Calculated properties

- ZnHfN2 (P3m1): a fit to the RPA's screening (on r2SCAN's bands) inverse range of the screening 1.45 Å⁻¹
- Ca6Si2O (P21/c): DD-r2SCANH excess of the least direct gap over the band gap by DD-r2SCANH 0.35 eV
- Y4AlN3 (P63/mmc): DFT (r2SCAN) shear modulus 83 GPa, Young's modulus 202 GPa
- Hf5Ge4 (Pnma), (010) face: RPBE (remark: on (010), next to Hf) barrier to splitting gaseous CH4 in RPBE 1.148 eV, transition-state energy for splitting CH4 in RPBE 1.15 eV, energy of CH4's fragments side by side in RPBE -0.03 eV